Computed values

Formula, System, Theory, Remark, Result
pristine p(2×2)-reconstructed Si(100) with buckled dimers, "Ga atom (bonded to 3 C, and to Si of the surface) of intact adsorbed GaMe3, 0.85 nm⁻² coverage", PBEsol ΔSCF on r2SCAN+rVV10 geometries, "its lab check passed, but had no case like this; its calibration, in a metal, may not carry over; at best metastable, as a reacted form is lower", "E_B(Ga 2p3/2) (adsorbate-free surface E_vac = 0, calibrated to one experimental line) 1120.10 eV"
a-SiO2 slab with 4.1 surface OH per nm², "reaction O-[C3H9Si]* + HfCl4 → O-HfCl3* + [C3H9Si]Cl at a full inhibitor layer of (dimethylamino)trimethylsilane (bound by SiMe3(NMe2) + H* → SiC3H9* + C2H7N; 2.8 per nm²), 1.45 nm² surface unit cell", ωB97M-V//r2SCAN+rVV10, not checked against measurements; one patch of a glass that a learned potential made; the slab has a lower form, "E_TS relative to the separated reactants 0.56 eV; activation barrier from the adsorbed state 1.18 eV; final-state energy with products adsorbed, relative to reactants at infinite separation -1.15 eV; overall reaction energy, separated reactants to separated products -0.32 eV"